Compound & Symmetry & Theory & Result \\
\hline
Ca3Rh2Si4 & C2/m & r²SCAN & elastic constant (C11) 102 GPa; elastic constant (C12) 65.4 GPa; elastic constant (C13) 41.4 GPa; elastic constant (C22) 133 GPa; elastic constant (C23) 50.8 GPa; elastic constant (C33) 171 GPa \\
Sc5HfRu6 & Immm, orthorhombic & r²SCAN & elastic constant (C44) 50.2 GPa; elastic constant (C55) 96.9 GPa; elastic constant (C66) 50.2 GPa \\
HfTi2Ni2Pd2As4 & Pm & r²SCAN & elastic constant (C46) -1.3 GPa \\
Mg2MnSnO6 & R3, rhombohedral & r2SCAN+U & elastic constant (C11) 337 GPa; elastic constant (C12) 125 GPa; elastic constant (C13) 118 GPa; elastic constant (C33) 308 GPa; elastic constant (C44) 116 GPa; elastic constant (C14) 0.0 GPa \\
NiRhPd2 & Cm, monoclinic & r²SCAN & elastic constant (C11) 334 GPa; elastic constant (C12) 124 GPa; elastic constant (C13) 145 GPa; elastic constant (C22) 338 GPa; elastic constant (C23) 150 GPa; elastic constant (C33) 281 GPa \\
C15H12ClNO2 & C2, monoclinic & r2SCAN+rVV10 & elastic constant (C11) 20.8 GPa; elastic constant (C12) 8.4 GPa; elastic constant (C13) 7.8 GPa; elastic constant (C22) 12.0 GPa; elastic constant (C23) 9.2 GPa; elastic constant (C33) 30.6 GPa \\
Cu2SO4 & C2/c & r²SCAN & elastic constant (C11) 39.7 GPa; elastic constant (C12) 19.3 GPa; elastic constant (C13) 27.6 GPa; elastic constant (C22) 38.9 GPa; elastic constant (C23) 30.4 GPa; elastic constant (C33) 83.1 GPa \\
WMo3Te6Se2 & P-6m2, hexagonal & r2SCAN+rVV10 & elastic constant (C11) 146 GPa; elastic constant (C12) 34.0 GPa; elastic constant (C13) 11.4 GPa; elastic constant (C33) 44.9 GPa; elastic constant (C44) 17.5 GPa \\